First-principles data

With DFT (r2SCAN), we obtain for the (100) surface of Ag4Al5 (I4/mmm) (12.8 Å film) an avg. NN distance r_NN of 2.768 Å, a z_max − z_min of the slab's atomic positions of 11.44 Å and a min. internuclear distance of 2.702 Å. Calculations on a (100)-oriented surface of CuHfP2 (No. 129) (10.6 Å film) with DFT (r2SCAN) yield an avg. NN distance r_NN of 2.445 Å, a z_max − z_min of the slab's atomic positions of 9.158 Å and a min. internuclear distance of 2.310 Å.